First-principles data

Q: What does r2SCAN give for cubic Sr2AlRhO6 (strontium aluminum rhodium oxide) in No. 225?
A: The magnetic moment is 0.00 μB per atom.

Task: estimate the r2SCAN result for tetragonal Tl2ZnPdF6 (thallium zinc palladium fluoride) in No. 123.
Answer: Pd 4d electron count per atom (filled states) 8.3, band center ε_4d − E_VBM of occupied Pd states -1.75 eV, F 2p electron count per atom (filled states) 5.7 and band center ε_2p − E_VBM of occupied F states -3.86 eV